Simulation summary

crystal, space group, method, remark, magnetic moment [μB/atom]
Pr2Ti2O5S2, I4/mmm, HSE, 4f moments left out, 0.0
ZnGaON, "P3m1, #156", HSE, -, 0.0
Y2B2Br, "P-6m2, #187", r²SCAN, -, 0.0
BaIr2, "Fd-3m, #227", r²SCAN, -, 0.2
W2SiB, Cmcm, r²SCAN, -, 0.0
PbLu3V4O16, Amm2, r²SCAN, -, 0.0
Cs2Pd3PtSb4, "P2, #3", r²SCAN+rVV10, -, 0.0
EuGa2H2, P-3m1, r²SCAN, -, 1.4
CaSiAs2, "I-42d, #122", r²SCAN, -, 0.0
Cs6LaSc(AsO4)4, "C2/m, #12", r²SCAN, -, 0.0
Cs2CdBr6, "P2/m, #10", r²SCAN+rVV10, -, 0.0
BaY2Si3O10, "P2_1/m, #11", r²SCAN, -, 0.0
Na2WO4, "Cmcm, #63", r²SCAN, -, 0.0
sulvanite-type Cu3NbSe4, -, r²SCAN+rVV10, -, 0.0
CdHfO3, "R-3, #148", r²SCAN, -, 0.0
NaLiB4O7, "Fdd2, #43", r²SCAN, -, 0.0
BaPuN2, "R-3m, #166", r²SCAN, the magnetic order is undecided, 1.0
WO3, "I-42d, #122", r²SCAN+rVV10, -, 0.0
ScH3, Fm-3m, r²SCAN+rVV10, -, 0.0
NaSrMgAg, "P4/nmm, #129", GGA-PBEsol, -, 0.0
SrAl2, Imma, r²SCAN, -, 0.0
ZnTiV2O8, "C2/m, #12", r²SCAN, -, 0.0
KNaMoO4, "Cmcm, #63", r²SCAN, -, 0.0
SrAl2GeO6, "P-1, #2", GGA-PBEsol, -, 0.0